First-principles data

Formula & Symmetry & System & Theory & Remark & Result \\
\hline
orthorhombic GaFe$_5$ & Cmmm, orthorhombic & - & MACE-MPA-0 (machine-learned potential) & - & shear modulus (VRH average) 76.19 GPa; Young's modulus E in the Hill approximation 199.5 GPa; Poisson's ratio ν$_H$ in the Hill approximation 0.309; longitudinal wave speed c$_L$ in a polycrystal 5.891 km/s; v$_t$ (polycrystal) 3.098 km/s; Debye characteristic temperature from elastic data 448.5 K \\
Li2NbVTe4 & P-6m2 & - & PBEsol & - & ρ$_{calc}$ 6.469 g cm⁻³; mean nearest-neighbour distance 2.768 Å; cell parameter a 3.678 Å; unit-cell edge length c 14.64 Å; mean bond length between the Te site and its 6 nearest neighbours 2.805 Å \\
monoclinic In$_4$N$_3$P & Cc, monoclinic & - & SCAN & doubtful: it includes the strain energy of another functional's geometry & E$_{form}$ -0.03 eV/atom \\
AlTeS & P21/c & - & LDA & doubtful & average DOS within approximately ±0.4 eV of the Fermi level 0.193 states/eV per atom \\
AgCu5 & P-62m & - & BLYP & without LO-TO splitting & maximum zone-center phonon frequency (no LO-TO splitting) 220 1/cm \\
tetragonal Ti$_2$Ga$_2$Y$_2$N & I4/mmm, tetragonal & - & PET-MAD-S 1.6 (machine-learned potential) & - & shear modulus (VRH average) 13.74 GPa; Young's modulus E in the Hill approximation 38.19 GPa; elastic stiffness constant C$_{11}$ 108.8 GPa; elastic stiffness constant C$_{12}$ 35.75 GPa; elastic stiffness constant C$_{13}$ 21.72 GPa; elastic stiffness constant C$_{33}$ 144.3 GPa \\
tetragonal Pb$_2$Ba$_2$Sb$_2$O & I4/mmm, tetragonal & - & N12 & - & E$_{form}$ -0.87 eV/atom \\
rhombohedral MoTi$_3$Si$_4$C$_8$ & R3m, rhombohedral & - & r2SCAN & - & computed energy gap 0.00 eV \\
hexagonal AlInMo$_4$C$_2$ & P$\bar{6}$m2, hexagonal & - & PET-OMat-S (machine-learned potential) & - & elastic stiffness constant C$_{44}$ 99.10 GPa; Poisson's ratio ν$_H$ in the Hill approximation 0.278; longitudinal wave speed c$_L$ in a polycrystal 6.083 km/s; v$_t$ (polycrystal) 3.373 km/s; Debye characteristic temperature from elastic data 463.1 K \\
tetragonal NiFe$_2$B & I$\bar{4}$, tetragonal & uniaxially strained by -0.5% along [001] & PBEsol & - & cell volume per atom 9.1 A^3/atom \\
monoclinic Pb$_4$Au$_4$YLa$_3$ & C2/m, monoclinic & - & r2SCAN & - & average DOS within approximately ±0.4 eV of the Fermi level 0.371 states/eV per atom \\
orthorhombic PtTi$_3$ & Cmcm, orthorhombic & - & PBEsol & - & bulk modulus B$_0$ 136 GPa \\